Simulation summary

cubic ZrSc3N4 [Pm-3m], V_{Sc}⁰, 32 atoms/cell by rev-vdW-DF2 -> density of states within about 0.4 eV of the Fermi level 0.087 states/eV per atom
monoclinic Ge3Bi2S6 [Cm] by HSE06 -> density of states within about 0.4 eV of the Fermi level 0.145 states/eV per atom
UFeSi [Pnma], Zr substituting for U, 12.5% Zr by PBEsol -> density of states within about 0.4 eV of the Fermi level 1.432 states/eV per atom, spin polarisation near the Fermi level 3.23 %, net spin moment of the cell 1.243 μB, largest spin moment on one atom 0.246 μB
orthorhombic Ca2Pt3CuAl4 [C222], Ga_{Al} (site 1 of 3), substituted fraction x = 1/12 by r2SCAN -> density of states within about 0.4 eV of the Fermi level 0.464 states/eV per atom